First-principles data

## In₂Li₂Se₆Si (space group Cc), indium vacancy, position 4a, x/a = 0.34, y/b = 0.07, z/c = 0.01
r²SCAN+rVV10 with HSE06 band edges results
remark: further charges may be stable
unpaired electron count at charge +2: 1
unpaired electron count at charge +1: 0.00
unpaired electron count at charge -1: 0.00
unpaired electron count at charge -3: 0.00